Q: What does r2SCAN+rVV10 give for 2-atom Re cluster supported on α-cristobalite SiO2(101) with a single-silanol density of 4.9 nm⁻² (lowest form found, unreacted with the surface) (remark: this method missed its lab check; rests on an intact structure that is metastable against reacting with the surface)?
A: The average adatom–adatom binding energy per atom of the cluster, isolated-adatom reference (positive = attractive) is 1.80 eV, the energy cost of splitting off one atom as an isolated adatom is 3.60 eV, the formation energy per atom with respect to bulk metal is 5.73 eV and the binding energy per atom relative to free atoms (positive = bound) is 2.23 eV.

Task: estimate the DFT-PBEsol result for a cluster of 2 Co atoms on the bare RuAl(110) surface (lowest form found, unreacted with the surface) (remark: the same calculation in r2SCAN+rVV10 missed its lab check).
Answer: average adatom–adatom binding energy per atom of the cluster, isolated-adatom reference (positive = attractive) -0.01 eV, energy cost of splitting off one atom as an isolated adatom -0.02 eV, formation energy per atom with respect to bulk metal 1.11 eV and binding energy per atom relative to free atoms (positive = bound) 4.71 eV

Q: What does HSE06+D3(BJ)//r2SCAN+rVV10 give for a 2-atom Ru cluster on bare InP(110) (lowest form found, including any reaction with the surface) (remark: the same calculation in r2SCAN+rVV10 missed its lab check; may include a change of the surface itself; an atom lies within the surface; it reacts with the surface, and a lower structure may well be missing)?
A: The average adatom–adatom binding energy per atom of the cluster, isolated-adatom reference (positive = attractive) is 0.20 eV.

Q: What does DFT-PBEsol give for a 6-atom Re cluster on Rh(111) (lowest form found, unreacted with the surface) (remark: the same calculation in r2SCAN+rVV10 missed its lab check)?
A: The average adatom–adatom binding energy per atom of the cluster, isolated-adatom reference (positive = attractive) is 1.24 eV, the energy cost of splitting off one atom as an isolated adatom is 1.68 eV, the formation energy per atom with respect to bulk metal is 1.45 eV, the binding energy per atom relative to free atoms (positive = bound) is 7.33 eV, the fragmentation energy into adsorbed clusters of 4 and 2 atoms is 2.52 eV and the fragmentation energy into adsorbed clusters of 3 and 3 atoms is 2.16 eV.